{"formula": "cubic potassium metaniobate", "case": "-2.25% biaxial strain in the (110) plane, other dimensions held", "xc": "GGA-PBE", "average nearest-neighbour interatomic distance [Å]": 2.139, "d_min(Nb–first shell) [Å]": 1.967, "first-shell Nb bond distance (max.) [Å]": 1.990}